[transition-state theory on HSE06-D3(BJ)//r2SCAN+rVV10] a-SiO2 with free OH at 1.4 per nm², ligand transfer O* + POCl3 → O-POCl2* + Cl*, which hands Cl to a top Si atom (originally bonded to 4 O), 1.45 nm² cell (remark: not checked against measurements; a lower path may exist; one patch of a glass that a learned potential made; the site is in a strained three-membered ring; the surface is metastable, as it has a lower form): log10 of the reaction rate per free site (s⁻¹) from the gas at 1 Torr and 150 °C = -17.4, log10 of the reaction rate per free site (s⁻¹) from the gas at 1 Torr and 250 °C = -14.1, log10 of the reaction rate per free site (s⁻¹) from the gas at 1 Torr and 350 °C = -11.8, base-10 logarithm of the forward rate constant in s⁻¹ at 150 °C, with the adsorbed state as the initial state = -16.2, base-10 logarithm of the forward rate constant in s⁻¹ at 250 °C, with the adsorbed state as the initial state = -10.8, base-10 logarithm of the forward rate constant in s⁻¹ at 350 °C, with the adsorbed state as the initial state = -7.1
[transition-state theory on RPBE//r2SCAN+rVV10] F-terminated Si(110) (one F per surface Si atom), etch step (*Si)(*SiF)2SiF + NH3(g) → (*Si)(*SiF)2Si(NH2) + HF(g) (NH3 replacing F), 1.25 nm² cell (remark: r2SCAN+rVV10 missed its lab check on barriers): log10 of the reaction rate per free site in s⁻¹ from the gas phase at 1 Torr and 25 °C = -13.9, log10 of the reaction rate per free site in s⁻¹ from the gas phase at 1 Torr and 250 °C = -7.1, log10 of the reaction rate per free site in s⁻¹ from the gas phase at 1 Torr and 600 °C = -3.4
[transition-state theory on rev-vdW-DF2//r2SCAN+rVV10] uncovered Ge(100)-p(2×2) with buckled surface dimers, reaction H2 → H* + H* (dissociative adsorption), 1.28 nm² cell (remark: r2SCAN+rVV10 missed its lab check on barriers): log10 of the reaction rate per free site in s⁻¹ from the gas at 1 Torr and 100 °C = -4.4, log10 of the reaction rate per free site in s⁻¹ from the gas at 1 Torr and 200 °C = -2.8, log10 of the reaction rate per free site in s⁻¹ from the gas at 1 Torr and 300 °C = -1.7, log10 of the reaction rate per free site in s⁻¹ from the gas at 1 Torr and 400 °C = -0.9
[transition-state theory on HSE06-D3(BJ)//r2SCAN+rVV10] Si0.5Ge0.5(100)-(2×1), with one H on each dimer atom, etch step Cl2(g) → Cl (on the site's neighbour Ge) + Cl (on the site's own Si), with the surface's Si-Ge parted (the first reaction of Cl2 near the Si-Si back bond of (*Ge)(*GeH)(*Si)SiH), at a site with one Si that starts bonded to H at 1.49, Si at 2.36, Ge at 2.40 and Ge at 2.45 Å, 1.22 nm² cell (remark: r2SCAN+rVV10 missed its lab check on barriers; another bond may react more easily; one random arrangement of the alloy): log10 of the reaction rate per free site in s⁻¹ from the gas phase at 1 Torr and 25 °C = -2.4, log10 of the reaction rate per free site in s⁻¹ from the gas phase at 1 Torr and 250 °C = -0.1, log10 of the reaction rate per free site in s⁻¹ from the gas phase at 1 Torr and 600 °C = 1.3, log10 of the forward rate constant (s⁻¹) at 25 °C, starting from the adsorbed reactant = 3.4, log10 of the forward rate constant (s⁻¹) at 250 °C, starting from the adsorbed reactant = 7.3, log10 of the forward rate constant (s⁻¹) at 600 °C, starting from the adsorbed reactant = 9.3
[transition-state theory on r2SCAN+rVV10] (001) surface of monoclinic HfO2, hydroxylated with 7.6 bridging OH per nm², reaction O-AlEt2* + H2O → O-AlEt(OH)* + C2H6 (co-reactant's ligand exchange; following O-H* + AlEt3 → O-AlEt2* + C2H6; the grafted Al is bonded to two O of the surface), 1.06 nm² cell (remark: this method missed its lab check on barriers; the barrier may be largely the molecule's release from another site): log10 of the reaction rate per free site (s⁻¹) from the gas phase at 1 Torr and 300 °C = 4.5, log10 of the reaction rate per free site (s⁻¹) from the gas phase at 1 Torr and 400 °C = 4.0, log_10 k(100 °C) for barrier crossing by the adsorbed reactant (k in s⁻¹) = 3.6, log_10 k(200 °C) for barrier crossing by the adsorbed reactant (k in s⁻¹) = 5.3, log_10 k(300 °C) for barrier crossing by the adsorbed reactant (k in s⁻¹) = 6.4, log_10 k(400 °C) for barrier crossing by the adsorbed reactant (k in s⁻¹) = 7.1
[transition-state theory on rev-vdW-DF2//r2SCAN+rVV10] amorphous Si3N4 with 4.3 NH2 and 4.3 NH per nm², reaction NH2* + H2S → SH* + NH3 (surface group's replacement), 1.16 nm² cell (remark: not checked against measurements; a higher saddle may lie on the way; its edge-sharing tetrahedra may be unusually reactive; one patch of a glass that a learned potential made): log10 of the reaction rate per free site (s⁻¹) from the gas phase at 1 Torr and 100 °C = -5.3, log10 of the reaction rate per free site (s⁻¹) from the gas phase at 1 Torr and 200 °C = -3.8, log10 of the reaction rate per free site (s⁻¹) from the gas phase at 1 Torr and 300 °C = -2.9, log10 of the reaction rate per free site (s⁻¹) from the gas phase at 1 Torr and 400 °C = -2.2, log_10 k(100 °C) for barrier crossing by the adsorbed reactant (k in s⁻¹) = -1.3, log_10 k(200 °C) for barrier crossing by the adsorbed reactant (k in s⁻¹) = 1.4